Simulation summary

formula, space group, functional, screening parameter [Å⁻¹]
bismuth sulfide chloride (BiSCl), "Pnma, #62", a fit to the RPA's screening (on r2SCAN's bands), 1.20
2H-lead diiodide, "P-3m1, #164", a fit to the RPA's screening (on r2SCAN's bands), 1.11